Computed values

formula	theory	remark	result
Ti(0001) [P6_3/mmc] on top of Ca2AsI(0001) [R-3m]	r2SCAN+rVV10 with HSE06 band edges	this method failed a lab check: a barrier's change between two metals on one substrate	electron barrier 1.18 eV; hole barrier 0.923 eV
Si2N2O(110) [Cmc2_1] on top of 4H SiC(11-20)	r2SCAN+rVV10	-	work of separation 3.14 J/m²; shortest distance across 1.77 Å; interface dipole -0.542 eV